First-principles data

We ran r²SCAN+rVV10 on CF2 adsorbed on Si(111), with one F on each top Si atom (coverage 0.87 per nm², intact) (remark: an idealized termination; at best metastable, as a reacted form is lower in r2SCAN+rVV10) and found that its d_min(C_ads···F_surf), nonbonded is 2.46 Å and its largest C-F bond length change upon adsorption is -0.009 Å.